Benchmark for Pd7P3 (R-3)

Band gap
- calculated, r2SCAN meta-GGA: 0.00 eV
- experiment: 0 eV (rhombohedral, a metal, no gap)

Superconducting temperature
- calculated, GGA-PBEsol: 0.75 K
- calculated, PBEsol, by Allen and Dynes formula: 0.93 K
- calculated, PBEsol, by McMillan's formula: 0.91 K
- experiment: 0.7 K (α, rhombohedral)
- experiment: 1 K (rhombohedral, high-temperature form)